Simulation summary

| crystal | space group | system | functional | result |
|---|---|---|---|---|
| GaInAsSb | Pm | -3% biaxial strain in the (010) plane | DFT (PBEsol) | longest As bond length in the first coordination shell 2.630 Å; relative change in the (010) interplanar spacing 2.430 % |
| In3GaSbAs3 | Pmm2 | +1% biaxial strain in the (001) plane | DFT (r2SCAN) | longest As bond length in the first coordination shell 2.662 Å; relative change in the (001) interplanar spacing -1.012 % |